When Y₃Pt₂Ga (P4/mmm, #123) is calculated with HSE12s, the density of states N(E) averaged over approximately E_F ± 0.2 eV is 0.455 states/eV per atom, the polycrystalline shear modulus in the Voigt-Reuss-Hill approximation is 40.09 GPa, the Young's modulus (Voigt–Reuss–Hill average) is 105.2 GPa, the stiffness matrix element C11 is 141.1 GPa, the stiffness matrix element C12 is 81.51 GPa and the stiffness matrix element C13 is 60.57 GPa.

When RuPtP (F-43m) is calculated with PBEsol, the density of states N(E) averaged over approximately E_F ± 0.2 eV is 0.341 states/eV per atom, the average band velocity magnitude at E_F is 8.483 10⁵ m/s, the polycrystalline shear modulus in the Voigt-Reuss-Hill approximation is 101.3 GPa, the Young's modulus (Voigt–Reuss–Hill average) is 269.2 GPa, the stiffness matrix element C11 is 536.9 GPa and the stiffness matrix element C12 is 125.2 GPa.

We ran SCAN+rVV10 on Cu3Au-type Pt₃In (uniaxially strained by +2.25% along [111], zero transverse strain) and found that its density of states N(E) averaged over approximately E_F ± 0.2 eV is 0.674 states/eV per atom, its average band velocity magnitude at E_F is 4.104 10⁵ m/s, its strain energy E_s is 7.741 meV per atom and its uniaxial stress σ (positive in tension) is 7.373 GPa.

When TiRu2RhAl2 (P4mm) is calculated with PBEsol, the density of states N(E) averaged over approximately E_F ± 0.2 eV is 0.340 states/eV per atom, the polycrystalline shear modulus in the Voigt-Reuss-Hill approximation is 116.1 GPa, the Young's modulus (Voigt–Reuss–Hill average) is 296.5 GPa, the stiffness matrix element C11 is 394.1 GPa, the stiffness matrix element C12 is 133.2 GPa and the stiffness matrix element C13 is 138.2 GPa.

When InGa₂BSb₄ (R3m, #160) is calculated with r2SCAN+rVV10, the density of states N(E) averaged over approximately E_F ± 0.2 eV is 0.060 states/eV per atom.

When WMoTaC₃ (P6̄, #174) is calculated with r2SCAN, the density of states N(E) averaged over approximately E_F ± 0.2 eV is 0.376 states/eV per atom.

When Mn₂CoSn (F4̄3m, #216) (+2% (111) biaxial strain) is calculated with optB88-vdW, the density of states N(E) averaged over approximately E_F ± 0.2 eV is 1.293 states/eV per atom and the average band velocity magnitude at E_F is 2.112 10⁵ m/s.

We ran r2SCAN+rVV10 on La₃CoSn (Pm3̄m, #221) (+1.6% (111) biaxial strain) and found that its density of states N(E) averaged over approximately E_F ± 0.2 eV is 0.690 states/eV per atom.

We ran LDA on 1T-VS2 (P-3m1) (-1.2% uniaxial strain along [11-20]) and found that its density of states N(E) averaged over approximately E_F ± 0.2 eV is 0.634 states/eV per atom, its average band velocity magnitude at E_F is 3.694 10⁵ m/s, its largest on-site spin moment is 0.000 μB, its strain energy E_s is 1.446 meV per atom and its uniaxial stress σ (positive in tension) is -2.425 GPa.

We ran r2SCAN on CuAg₄Sn (C2/m, #12) and found that its density of states N(E) averaged over approximately E_F ± 0.2 eV is 0.259 states/eV per atom.

When Sc₃FeO (Pm3̄m, #221) (-0.5% (111) biaxial strain) is calculated with r2SCAN, the density of states N(E) averaged over approximately E_F ± 0.2 eV is 0.936 states/eV per atom, the degree of spin polarisation around E_F is 40.65 %, the largest on-site spin moment is 2.865 μB, the strain energy E_s is 0.524 meV per atom and the half-trace of the in-plane stress tensor (compression negative) is -1.096 GPa.

We ran HSE06 on NbRuRhCu (Pmmm) and found that its density of states N(E) averaged over approximately E_F ± 0.2 eV is 0.657 states/eV per atom, its average band velocity magnitude at E_F is 3.790 10⁵ m/s, its polycrystalline shear modulus in the Voigt-Reuss-Hill approximation is 96.80 GPa, its Young's modulus (Voigt–Reuss–Hill average) is 256.7 GPa, its ν (Hill average) is 0.326 and its polycrystalline P-wave velocity is 5.901 km s⁻¹.

When Ba₂Rh₂Zn (R3̄m, #166) (-2.4% (0001) biaxial strain) is calculated with r2SCAN+SOC, the density of states N(E) averaged over approximately E_F ± 0.2 eV is 0.951 states/eV per atom.

We ran TPSS on SrMgPt₂Ga₄ (Amm2, #38) and found that its density of states N(E) averaged over approximately E_F ± 0.2 eV is 0.326 states/eV per atom.

When TiBiS₂ (P6̄m2, #187) ([112̄0], [0001] shear strain component = +5.4%) is calculated with r2SCAN+SOC, the density of states N(E) averaged over approximately E_F ± 0.2 eV is 0.303 states/eV per atom, the largest on-site spin moment is 0.670 μB and the maximum absolute local orbital moment is 0.012 μB.

We ran HSE06 on VWPd2 (Cmmm) and found that its density of states N(E) averaged over approximately E_F ± 0.2 eV is 0.447 states/eV per atom, its average band velocity magnitude at E_F is 4.819 10⁵ m/s, its polycrystalline shear modulus in the Voigt-Reuss-Hill approximation is 117.9 GPa, its Young's modulus (Voigt–Reuss–Hill average) is 305.7 GPa, its ν (Hill average) is 0.296 and its polycrystalline P-wave velocity is 5.615 km s⁻¹.

When Ba₂SiAl (R3m, #160) is calculated with PBEsol, the density of states N(E) averaged over approximately E_F ± 0.2 eV is 0.958 states/eV per atom, the average band velocity magnitude at E_F is 3.497 10⁵ m/s, the polycrystalline shear modulus in the Voigt-Reuss-Hill approximation is 10.77 GPa, the Young's modulus (Voigt–Reuss–Hill average) is 27.94 GPa, the stiffness matrix element C11 is 69.24 GPa and the stiffness matrix element C12 is 20.47 GPa.

We ran PBEsol on In2Al3N4Sb (Cm) and found that its density of states N(E) averaged over approximately E_F ± 0.2 eV is 0.175 states/eV per atom.

We ran rev-vdW-DF2 on Hf₂TiSe₄Te₂ (C2/m, #12) and found that its density of states N(E) averaged over approximately E_F ± 0.2 eV is 0.282 states/eV per atom.

When Y₃CuZn₃Si₂ (P6̄2m, #189) is calculated with r2SCAN+rVV10, the density of states N(E) averaged over approximately E_F ± 0.2 eV is 0.248 states/eV per atom.

When HfNb₃CN₃ (P3m1, #156) (in the HfZr₃CN₃ lattice) is calculated with HISS+SOC, the density of states N(E) averaged over approximately E_F ± 0.2 eV is 0.246 states/eV per atom.

When TiMo2Si2C5 (R3m) is calculated with r2SCAN+SOC, the density of states N(E) averaged over approximately E_F ± 0.2 eV is 0.401 states/eV per atom.

When Au₂Al (Cmmm, #65) is calculated with HSE06, the density of states N(E) averaged over approximately E_F ± 0.2 eV is 0.164 states/eV per atom.

When Mg₂Ga (P6₃/mmc, #194) is calculated with r2SCAN+rVV10, the density of states N(E) averaged over approximately E_F ± 0.2 eV is 0.349 states/eV per atom.